First-principles data

We ran DFT (PBEsol) on ordered Ba₀.₅Ca₀.₅(100) surface in P4/nmm (9.3 Å film) and found that its density of states within about 0.2 eV of the Fermi level is 1.502 states/eV per atom.

We ran DFT-LDA on Au₂Co₃Ta₂(0001) surface in R3̄m (19.9 Å film) (remark: doubtful: it includes the strain energy of another functional's geometry) and found that its surface energy is 1.63 J/m2.

When GaBN2 in Amm2 is calculated with r²SCAN+rVV10, the volume is 11.0 Å³/atom.

We ran SG4 on Ni₆Sc₂Si in P3̄m1 and found that its density of states within about 0.2 eV of the Fermi level is 0.557 states/eV per atom.